Simulation summary

- half-Heusler NbRuSb in #216: HSE06 with spin-orbit coupling where it matters, at 300 K density-of-states mass of the holes in HSE06 2.03 mₑ
- TiTa₂Mo in #216: r2SCAN volume 16.9 Å³ per atom
- CuCd₂GaSe₄ in #121: r2SCAN+rVV10 elongation of the equilibrium shape 1.07, flatness of the equilibrium shape 1, share of the equilibrium shape on its main form of face 54 %, mean surface energy of the equilibrium shape 0.52 J/m², formation energy of a 5 nm particle -0.518 eV per atom, sphericity of the equilibrium shape 0.93
- CuMg₈Al₁₅O₃₂ in #166: r2SCAN shear modulus 104 GPa, Young's modulus 266 GPa